interstitial C near the interface of nitrided SiO2 on the polar faces of 4H-SiC (5.5 Å into the amorphous SiO2 from interface 1, the Si face, (0001), of 4H-SiC against nitrided SiO2, bonded to 1 O + 1 Si at charge +2, bonded to 1 O + 2 Si at charge -1) was studied in HSE06 (remark: one site in one model; the defect moves or rebonds away from this site; this method missed its lab check), where its isotropic C-13 hyperfine coupling of the atom with the most spin (charge state -1) equals 58.7 MHz.